Ni4SiPd3 (space group Pm), on the lattice of Ni4SiGe3 by PBEsol -> density of states within about 0.2 eV of the Fermi energy 1.204 states/eV per atom, degree of spin polarisation around E$_F$ -23.86 %, maximum spin magnetic moment on a single atom 0.361 μ_B